Sc7ZrN8 (scandium zirconium nitride) (Fm-3m, no. 225) / r2SCAN meta-GGA / formation energy -2.18 eV/atom
AgHf4N3 (silver hafnium nitride) (R-3m, no. 166) / r2SCAN meta-GGA / formation energy -1.42 eV/atom
Ag2In (C2/c) / r2SCAN meta-GGA / formation energy -0.04 eV/atom
intermetallic PaMg2Rh3 (Cmmm, no. 65) / r2SCAN meta-GGA / formation energy -0.78 eV/atom
SrGa2Te4 (I-4) / HSE06 hybrid DFT / formation energy -0.84 eV/atom
ScInS3 (scandium indium sulfide) (I4_1/amd, no. 141) / r²SCAN+rVV10 / formation energy -1.46 eV/atom
intermetallic Sr2Ga3 (Cmcm, no. 63) / r²SCAN+rVV10 / formation energy -0.56 eV/atom
nickel carbonate (R-3c, no. 167) / B3LYP / formation energy -1.50 eV/atom; vs expt.: formation enthalpy -682.2 kJ/mol, or -1.414 eV/atom (298 K)